Computed values

Ga₂CuSc (R-3m)
functional: r²SCAN
ρ_ab (phonon-limited, 300 K): 17.25 micro-ohm cm
c-axis ρ_e-ph at 300 K: 23.33 micro-ohm cm
electron-phonon coupling strength λ: 0.414
300 K electron mean free path: 7.412 nm

SnHfO₄ (Cmmm), at 3 GPa
functional: SCAN
calculated bandgap: 3.06 eV

BaLaRuO4 (I4mm)
functional: r²SCAN
ΔE_f: -2.53 eV per atom

Sn₂Au₂InAg (R3m)
functional: MACE-MPA-0 (machine-learned potential)
single-crystal elastic constant C44: 10.31 GPa
VRH Poisson's ratio: 0.411
longitudinal wave velocity of the polycrystalline aggregate: 2.757 km s⁻¹
polycrystalline shear wave velocity: 1.072 km s⁻¹
Debye temperature (elastic): 125.0 K

AlCsSi (P-6m2)
functional: r²SCAN
conduction-band effective mass: 0.25 m_e

MgZn2In2O6 (R3m)
functional: HSE
calculated bandgap: 2.64 eV

CuMgP (P4/nmm)
functional: r²SCAN
density: 4.410 g/cc
mean nearest-neighbor separation: 2.483 angstrom
lattice parameter a: 3.822 angstrom
lattice parameter c: 6.125 angstrom
shortest Cu–X distance (X any atom): 2.440 angstrom

AlAg₂BTe₂Se₂ (C2)
functional: r²SCAN
average electronic part of the relative permittivity: 7.929
isotropically averaged refractive index n(λ → ∞): 2.816